BeHgS2 (space group Pmn2_1) by PET-OMat-S (machine-learned potential) => compression modulus 65 GPa